We ran r2SCAN+rVV10 on wurtzite Al0.67Sc0.33N co-doped with Mg (4.17% of cation sites) and Hf (4.17% of cation sites) (cell and ions relaxed to zero stress, one Al28Sc16Hf2Mg2N48 SQS cell, single ferroelectric domain) (remark: this method missed its lab check) and found that its piezoelectric coefficient d33 is 30.3 pm/V, its piezoelectric coefficient d31 is -10.8 pm/V, its piezoelectric coefficient d15 is -2.3 pm/V and its film piezoelectric modulus d33,f under substrate clamping, along c is 14.58 pm/V.

We ran r2SCAN+rVV10 on wurtzite Al0.75Sc0.25N alloyed with Hf at 8.33% of the metal sites and C at 8.33% of the non-metal sites (cell and ions relaxed to zero stress, one Al32Sc12Hf4C4N44 SQS cell, single ferroelectric domain) (remark: this method missed its lab check) and found that its piezoelectric coefficient d33 is 19.3 pm/V, its piezoelectric coefficient d31 is -7.0 pm/V, its piezoelectric coefficient d15 is -2.1 pm/V and its film piezoelectric modulus d33,f under substrate clamping, along c is 11.28 pm/V.

We ran r2SCAN+rVV10 on wurtzite AlN co-doped with Zn (4.17% of cation sites) and Ti (4.17% of cation sites) (cell and ions relaxed to zero stress, one Al44Zn2Ti2N48 SQS cell, single ferroelectric domain) (remark: this method missed its lab check) and found that its piezoelectric coefficient d33 is 5.7 pm/V, its piezoelectric coefficient d31 is -2.3 pm/V, its piezoelectric coefficient d15 is -2.5 pm/V and its film piezoelectric modulus d33,f under substrate clamping, along c is 4.28 pm/V.

When zinc-doped wurtzite BeO (16.7% of cation sites) (cell and ions relaxed to zero stress, one Be40Zn8O48 SQS cell, single ferroelectric domain) is calculated with HSE (remark: not checked against measurements), the piezoelectric coefficient d33 is 1.4 pm/V, the piezoelectric coefficient d31 is -0.8 pm/V, the piezoelectric coefficient d15 is -1.0 pm/V and the film piezoelectric modulus d33,f under substrate clamping, along c is 1.03 pm/V.

We ran r2SCAN+rVV10 on indium-doped wurtzite Al0.83Sc0.17N (2.08% of cation sites) (cell and ions relaxed to zero stress, one Al39Sc8InN48 SQS cell, single ferroelectric domain) (remark: this method missed its lab check) and found that its piezoelectric coefficient d33 is 9.9 pm/V, its piezoelectric coefficient d31 is -3.9 pm/V, its piezoelectric coefficient d15 is -2.9 pm/V and its film piezoelectric modulus d33,f under substrate clamping, along c is 6.54 pm/V.

When wurtzite AlN co-doped with Ga (16.7% of cation sites) and Y (16.7% of cation sites) (cell and ions relaxed to zero stress, one Al32Ga8Y8N48 SQS cell, single ferroelectric domain) is calculated with GGA-PBEsol (remark: the same calculation in r2SCAN+rVV10 missed its lab check), the piezoelectric coefficient d33 is 10.1 pm/V, the piezoelectric coefficient d31 is -4.3 pm/V, the piezoelectric coefficient d15 is -4.8 pm/V and the film piezoelectric modulus d33,f under substrate clamping, along c is 6.49 pm/V.

We ran r2SCAN+rVV10 on wurtzite GaN with Li on 2.08% of the cation sites and Ti on 4.17% of the cation sites (stress-free, one quasi-random Ga45Ti2LiN48 cell, single domain) (remark: this method missed its lab check) and found that its piezoelectric coefficient d33 is 3.0 pm/V, its piezoelectric coefficient d31 is -1.5 pm/V, its piezoelectric coefficient d15 is -3.1 pm/V and its film piezoelectric modulus d33,f under substrate clamping, along c is 2.22 pm/V.

We ran GGA-PBEsol on wurtzite GaN alloyed with Zn at 4.17% of the metal sites and O at 4.17% of the non-metal sites (cell and ions relaxed to zero stress, one Ga46Zn2N46O2 SQS cell, single ferroelectric domain) (remark: the same calculation in r2SCAN+rVV10 missed its lab check) and found that its piezoelectric coefficient d33 is 2.8 pm/V, its piezoelectric coefficient d31 is -1.5 pm/V, its piezoelectric coefficient d15 is -3.3 pm/V and its film piezoelectric modulus d33,f under substrate clamping, along c is 2.06 pm/V.

We ran r2SCAN+rVV10 on gallium-doped Hf0.5Zr0.5O2 in the polar Pca2_1 phase, Ga on 18.8% of cation sites with compensating V_O on 4.69% of O sites (0 GPa, Hf13Zr13Ga6O61 quasirandom supercell, single configuration, single domain, 1-axis on the long axis, 3-axis on the polarization vector as defined from cubic fluorite) (remark: not checked against measurements) and found that its piezoelectric coefficient d33 is -3.9 pm/V, its piezoelectric coefficient d31 is -1.0 pm/V, its piezoelectric coefficient d32 is -1.5 pm/V, its piezoelectric coefficient d15 is -0.2 pm/V, its piezoelectric coefficient d24 is 6.9 pm/V and its film piezoelectric modulus d33,f under substrate clamping, along c is -4.68 pm/V.

When wurtzite Al0.75Sc0.25N with Ca on 4.17% of the cation sites and Hf on 4.17% of the cation sites (stress-free, one quasi-random Al32Sc12Hf2Ca2N48 cell, single domain) is calculated with HSE (remark: the same calculation in r2SCAN+rVV10 missed its lab check), the piezoelectric coefficient d33 is 18.0 pm/V, the piezoelectric coefficient d31 is -6.8 pm/V, the piezoelectric coefficient d15 is -2.9 pm/V and the film piezoelectric modulus d33,f under substrate clamping, along c is 10.28 pm/V.

When wurtzite Al0.83Sc0.17N with Gd on 16.7% of the cation sites (stress-free, one quasi-random Al32Sc8Gd8N48 cell, single domain) is calculated with r²SCAN (remark: the same calculation in r2SCAN+rVV10 missed its lab check), the piezoelectric coefficient d33 is 14.8 pm/V, the piezoelectric coefficient d31 is -6.0 pm/V, the piezoelectric coefficient d15 is -4.0 pm/V and the film piezoelectric modulus d33,f under substrate clamping, along c is 8.56 pm/V.

When wurtzite AlN with Mg on 6.25% of the cation sites and compensating vacancies on 2.08% of the N sites (cell and ions relaxed to zero stress, one Al45Mg3N47 SQS cell, single ferroelectric domain) is calculated with r2SCAN+rVV10 (remark: this method missed its lab check), the piezoelectric coefficient d33 is 6.4 pm/V, the piezoelectric coefficient d31 is -2.5 pm/V, the piezoelectric coefficient d15 is -3.0 pm/V and the film piezoelectric modulus d33,f under substrate clamping, along c is 4.82 pm/V.

When lutetium-doped wurtzite Al0.75Sc0.25N (2.08% of cation sites) (cell and ions relaxed to zero stress, one Al35Sc12LuN48 SQS cell, single ferroelectric domain) is calculated with r²SCAN (remark: the same calculation in r2SCAN+rVV10 missed its lab check), the piezoelectric coefficient d33 is 14.2 pm/V, the piezoelectric coefficient d31 is -5.3 pm/V, the piezoelectric coefficient d15 is -2.6 pm/V and the film piezoelectric modulus d33,f under substrate clamping, along c is 8.75 pm/V.

We ran HSE on wurtzite AlN with Ga on 50% of the cation sites (stress-free, one quasi-random Al24Ga24N48 cell, single domain) (remark: the same calculation in r2SCAN+rVV10 missed its lab check) and found that its piezoelectric coefficient d33 is 3.5 pm/V, its piezoelectric coefficient d31 is -1.6 pm/V, its piezoelectric coefficient d15 is -3.0 pm/V and its film piezoelectric modulus d33,f under substrate clamping, along c is 2.71 pm/V.

When wurtzite GaN co-doped with Li (12.5% of cation sites) and Ti (25% of cation sites) (cell and ions relaxed to zero stress, one Ga30Ti12Li6N48 SQS cell, single ferroelectric domain) is calculated with r2SCAN+rVV10 (remark: this method missed its lab check; functionals disagree widely), the piezoelectric coefficient d33 is 8.8 pm/V and the film piezoelectric modulus d33,f under substrate clamping, along c is 5.85 pm/V.

When lanthanum-doped wurtzite AlN (25% of cation sites) (cell and ions relaxed to zero stress, one Al36La12N48 SQS cell, single ferroelectric domain) is calculated with r2SCAN+rVV10 (remark: this method missed its lab check), the piezoelectric coefficient d33 is 6.7 pm/V, the piezoelectric coefficient d31 is -3.7 pm/V, the piezoelectric coefficient d15 is -9.2 pm/V and the film piezoelectric modulus d33,f under substrate clamping, along c is 4.01 pm/V.

We ran r2SCAN+rVV10 on ZrO2:Ce (Pca2₁, Ce on 9.38% of cation sites) (0 GPa, Zr29Ce3O64 quasirandom supercell, single configuration, single domain, 1-axis on the long axis, 3-axis on the polarization vector as defined from cubic fluorite) (remark: not checked against measurements) and found that its piezoelectric coefficient d33 is -3.4 pm/V, its piezoelectric coefficient d31 is -2.0 pm/V, its piezoelectric coefficient d32 is -2.9 pm/V, its piezoelectric coefficient d15 is -2.4 pm/V, its piezoelectric coefficient d24 is 9.1 pm/V and its film piezoelectric modulus d33,f under substrate clamping, along c is -5.07 pm/V.

When wurtzite GaN co-doped with Ca (25% of cation sites) and Sn (25% of cation sites) (cell and ions relaxed to zero stress, one Ga24Ca12Sn12N48 SQS cell, single ferroelectric domain) is calculated with r2SCAN+rVV10 (remark: this method missed its lab check; the gap is narrow, which makes responses unsure), the piezoelectric coefficient d33 is 10.2 pm/V, the piezoelectric coefficient d31 is -4.7 pm/V, the piezoelectric coefficient d15 is -5.9 pm/V and the film piezoelectric modulus d33,f under substrate clamping, along c is 5.94 pm/V.

When lead-doped ZrO2 in the polar Pca2_1 phase, Pb on 9.38% of cation sites with compensating V_O on 4.69% of O sites (0 GPa, Zr29Pb3O61 quasirandom supercell, single configuration, single domain, 1-axis on the long axis, 3-axis on the polarization vector as defined from cubic fluorite) is calculated with r²SCAN (remark: not checked against measurements), the piezoelectric coefficient d33 is -2.0 pm/V, the piezoelectric coefficient d31 is -3.7 pm/V, the piezoelectric coefficient d32 is -7.6 pm/V, the piezoelectric coefficient d15 is -6.4 pm/V, the piezoelectric coefficient d24 is 8.6 pm/V and the film piezoelectric modulus d33,f under substrate clamping, along c is -5.22 pm/V.

When La/F co-substituted polar orthorhombic HfO2, La at 3.12% of the cation sublattice and F at 1.56% of the anion sublattice (0 GPa, Hf31LaO63F quasirandom supercell, single configuration, single domain, 1-axis on the long axis, 3-axis on the polarization vector as defined from cubic fluorite) is calculated with GGA-PBEsol (remark: not checked against measurements), the piezoelectric coefficient d33 is -2.3 pm/V, the piezoelectric coefficient d31 is -2.7 pm/V, the piezoelectric coefficient d32 is -1.7 pm/V, the piezoelectric coefficient d15 is -2.4 pm/V, the piezoelectric coefficient d24 is 7.6 pm/V and the film piezoelectric modulus d33,f under substrate clamping, along c is -3.67 pm/V.

When wurtzite Zn0.67Mg0.33O with Sc on 4.17% of the cation sites and compensating vacancies on 2.08% of the cation sites (stress-free, one quasi-random Zn29Mg16Sc2O48 cell, single domain) is calculated with LDA (remark: the same calculation in r2SCAN+rVV10 missed its lab check; functionals disagree widely), the piezoelectric coefficient d33 is 23.8 pm/V and the film piezoelectric modulus d33,f under substrate clamping, along c is 11.38 pm/V.

We ran GGA-PBEsol on polar orthorhombic (Pca21) Hf0.5Zr0.5O2 with Lu on 12.5% of the cation sites and Ta on 12.5% of the cation sites (stress-free, one quasi-random Hf12Zr12Lu4Ta4O64 cell, single domain, axis 1 the long one and 3 along the polarization as counted from fluorite) (remark: not checked against measurements) and found that its piezoelectric coefficient d33 is -2.2 pm/V, its piezoelectric coefficient d31 is -3.4 pm/V, its piezoelectric coefficient d32 is -2.1 pm/V, its piezoelectric coefficient d15 is -3.2 pm/V, its piezoelectric coefficient d24 is 8.8 pm/V and its film piezoelectric modulus d33,f under substrate clamping, along c is -3.97 pm/V.

We ran LDA on polar orthorhombic (Pca21) Hf0.5Zr0.5O2 with Sc on 6.25% of the cation sites and compensating vacancies on 1.56% of the O sites (stress-free, one quasi-random Hf15Zr15Sc2O63 cell, single domain, axis 1 the long one and 3 along the polarization as counted from fluorite) (remark: not checked against measurements) and found that its piezoelectric coefficient d33 is -2.6 pm/V, its piezoelectric coefficient d31 is -0.5 pm/V, its piezoelectric coefficient d32 is -2.4 pm/V, its piezoelectric coefficient d15 is -1.4 pm/V, its piezoelectric coefficient d24 is 8.8 pm/V and its film piezoelectric modulus d33,f under substrate clamping, along c is -3.65 pm/V.

When Pca2_1 ZrO2:(La,Y) with 6.25% La and 6.25% Y on the cation sublattice and 3.12% charge-compensating V_O on the O sublattice (0 GPa, Zr28La2Y2O62 quasirandom supercell, single configuration, single domain, 1-axis on the long axis, 3-axis on the polarization vector as defined from cubic fluorite) is calculated with GGA-PBEsol (remark: not checked against measurements; the polar phase is strongly distorted; functionals disagree widely), the piezoelectric coefficient d33 is 1.7 pm/V and the film piezoelectric modulus d33,f under substrate clamping, along c is 2.09 pm/V.